Computed values

According to DFT-LDA, SnGeTe2 in Pm, no. 6 has an energy of mixing ΔE_mix (reference states: GeTe and SnTe, both in space group R3m) of 26.16 meV per atom and a maximum zone-centre vibrational frequency of the computational cell of 129.2 cm-1.